DFT results

When one HCl molecule on free-standing graphene with a six-atom hole (one ring) whose 6 rim atoms each carry one H is calculated with transition-state theory on r2SCAN+rVV10 (remark: not checked against measurements; rough, by a factor of ten or more; no tunnelling), the log10(rate/s⁻¹) for single-pore barrier crossing from the gas (p = 1 bar, T = 25 °C) is -36.3, the log10(A/s⁻¹) for barrier crossing through the sheet, per pore, from the gas at 1 bar and 25 °C is 3.7, the log10(rate/s⁻¹) for single-pore barrier crossing from the gas (p = 1 bar, T = 400 °C) is -13.5 and the log10(A/s⁻¹) for barrier crossing through the sheet, per pore, from the gas at 1 bar and 400 °C is 4.3.